DFT results

scalar-relativistic MP2 predicts that an isolated system of one neutral nitrogen atom and one neutral germanium atom (lowest state identified, atoms colliding head-on, vs. initial relative kinetic energy) (remark: not checked against measurements) has a distance of closest approach r$_{0}$ at E = 1000 eV of 0.3838 Å and a distance of closest approach r$_{0}$ at E = 3000 eV of 0.2392 Å.